Simulation summary

Crystal; Symmetry; System; Method; Result
MgZrRh; P4/nmm; -; GGA-PBEsol; cell volume per atom 17.9 Å³ per atom
Hf-Cu-Pd-Zn compound HfCuPd3Zn; R3m; lattice parameters set to HfMn3CuZn values; DFT-LDA; density of states within about 0.2 eV of the Fermi energy 0.473 states/eV per atom
La-Pd-Ga-Al compound LaPdGa2Al4; P4/mmm; -; PET-MAD-S 1.6 (machine-learned potential); bulk elastic modulus 85 GPa
indium gallium aluminum arsenide (In2Ga2AlAs5); Imm2; -; r²SCAN+D3(BJ)-ATM; ΔH_f -0.44 eV per atom